Computed values

We ran HSE06 ΔSCF on a Si atom (bonded to 1 H at 1.48 Å and 3 Si at 2.35 to 2.36 Å; 1.0 Å into the Si from the interface) in a stack of SiO2 on Si(001) under 1.5% biaxial tension (remark: atoms' shifts narrowly missed their lab check; one small model of the interface; the frozen core made Si's shifts 12% too large in test molecules) and found that its core-level Si 2p binding-energy shift (relative to the mean line inside the Si) is -0.02 eV.